Computed values

monoclinic HfO2 in P21/c, No. 14, vacancy on the O sublattice neighboring substitutional Nb on the Hf site (VO–NbHf), charge -2, spin 1/2, on the O site with 4 Hf at a mean 2.20 Å, about C1 symmetry, nucleus: O with 2 Hf at 2.01 to 2.02 Å and 1 Nb at 2.08 Å, 2.08 Å from the atom with the most spin
functional: r2SCAN on HSE06 geometries
remark: the sign means little, as η is near 1
¹⁷O nuclear quadrupole coupling e²Qq/h: -0.95 MHz